Computed values

formula	case	method	remark	result
SiHI2 adsorbed on Ni/Si-terminated NiSi(111) precovered with 1.9 (Cp) per nm²	1.54 nm² cell	rev-vdW-DF2	-	d_min(Si–Ni), adsorbate Si to surface Ni 2.21 Å; nearest-neighbor distance from adsorbate Si to surface Si 2.92 Å; d_min(I–Si), adsorbate I to surface Si 2.91 Å; longest intra-adsorbate I-Si bond length 2.65 Å; Si–H bond length in the adsorbate 1.51 Å
SiH4 adsorbed on bare NiAl(110)	coverage 1.08 per nm², intact	rev-vdW-DF2	partly dissociated, with a bond stretched by over 18%	d_min(Si_ads-Ni_surf) 2.32 Å